Calculated properties

According to DFT-HSE06, SrMgSn2O6 (space group C2/m) has a theoretical energy gap of 4.63 eV.

According to DFT-r2SCAN, Al2Pt2Y (space group P4/nmm) has an atomic volume of 18.2 Å³ per atom.

According to r2SCAN+rVV10, GaBr (space group P-3m1) has an atomic volume of 28.8 Å³ per atom.

According to DFT-r2SCAN, AcGaH (space group Cmcm) has a formation energy from the elements of -0.69 eV atom⁻¹.

According to DFT-r2SCAN, C2GeNb2Ti (space group P6_3/mmc) has a crystallographic density D_x of 7.10 g/cm³, an energy relative to competing phases of 16 meV atom⁻¹, a cohesive energy of 6.83 eV atom⁻¹ and an electronic density of states at the Fermi level N(E_F) of 0.41 per eV per atom.

According to r2SCAN+rVV10, F4K2OTe (space group Cmcm) has a lowest optical phonon frequency at Γ of -48 cm⁻¹ and a highest Γ-point phonon frequency including LO–TO splitting of 882 cm⁻¹.

At the r2SCAN+rVV10 level, Ag2PtBr6 (space group R-3) shows a magnetic moment per atom of 0.00 μ_B/atom.

According to DFT-r2SCAN, GeNbS4 (space group Amm2) has a visible light transmittance of a film 200 nm thick of 21 %, a spectral reflectance at 555 nm of 24 %, a localised surface plasmon Q factor (−ε_1/ε_2) for 555 nm light of 0.00 and a ΔR between polarizations at 555 nm of 12 points.